DFT results

Formula, Symmetry, System, Theory, Remark, Result
(1 0 0) Al2In2Sr surface, Imm2, 7.1 Å film, r2SCAN+rVV10, -, electron work function 4.02 eV
(11-20) Ge4SSnTe4 surface, R3m, 8.4 Å film, PBE, -, IP 4.76 eV
(1 0 0) TiW surface, Cmmm, 7.8 Å film, PBEsol, -, surface energy per unit area 2.85 J/m2
HfO8Ti2V, Cm, -, r2SCAN, doubtful, directionally averaged hole effective mass (harmonic mean) 5.623 m_0
ordered Si1.5Ge0.5C, I-4m2, -, MACE-MPA-0 (machine-learned potential), doubtful: it relaxed to a cell whose proportions differ from the given one's by over 8%, lowest zone-centre optic mode frequency (negative when imaginary) 140.8 cm-1
TiNi5BSi2, Amm2, -, PBE, doubtful: it includes the strain energy of another functional's geometry, ΔE_mix vs. P-62m Ti6BSi2 and P-62m Ni6BSi2 60.28 meV per atom
As2Ga3Sb, P3m1, "C-on-As substitution (CAs) (site 2 of 2), 5.56% C", r2SCAN, -, cell length a 4.074 angstrom; unit cell dimension c 10.08 angstrom; average nearest-neighbor distance at the 4-coordinate dopant site 2.070 angstrom; change in average atomic volume -2.487 %
(0 1 0) In2Mg surface, C2/m, 10.8 Å film, PET-OMat-S (machine-learned potential), -, surface energy per unit area 0.47 J/m2